Calculated properties

elemental silicon, substitutional arsenic next to a fluorine interstitial, charge +1, spin 1/2, about Cs symmetry, nucleus: Si with 4 Si at 2.32 to 2.35 Å, 2.32 Å from the atom with the most spin, mean of 2 alike by DD-PBE0 on HSE06 geometries (remark: this charge is never the stable one; probably depends on the cell's size) => N↑ − N↓ in the atom's Voronoi cell 0.037 electrons